Computed values

crystal	space group	functional	energy spacing of the two uppermost valence bands [eV]
C5H11F3N2	P-1	r2SCAN+rVV10	0.34